First-principles data

theta-Al2Cu (I4/mcm), at 3 GPa | r²SCAN+D4 | near-Fermi-level density of states (DOS, window half-width ≈ 0.2 eV): 0.309 states/eV per atom
4H-Ge, +3.6% shear, axes [1-100] and [11-20] | Tersoff (force field) | lowest optical phonon frequency at Γ (imaginary shown as negative): 74.21 cm^-1
BaSrSb4O12 (P2/m), -0.75% biaxial strain in the (001) plane | GGA-PBE | E(ε) − E(0): 1.554 meV per atom | average in-plane stress (σxx + σyy)/2 (tensile > 0): -1.943 GPa
tetragonal CeNi2Si2 (I4/mmm), constrained to the CeNi2As2 lattice | r²SCAN | near-Fermi-level density of states (DOS, window half-width ≈ 0.2 eV): 1.200 states/eV per atom
trigonal NiCu7In4 (P-3m1), at a pressure of 12 GPa | r²SCAN | relative volume change: -7.725 %
rhombohedral CaLa2FeO6 (R-3), -0.5% axial strain in the [0001] direction | GGA-PBEsol | average transverse strain: 0.144 %
Hg2Ga2Se3Te (P3m1) | PBE+D3(BJ) | ΔEf: -0.21 eV/atom
defect chalcopyrite CdIn2Se4, +3.6% biaxial strain parallel to (100) | GGA-PBE | V/N: 31.1 Å3/atom